When TiWNi4 in C2/m, #12 is calculated with WC, the electronic density of states near the Fermi level (within about 0.2 eV) is 0.628 states/eV per atom.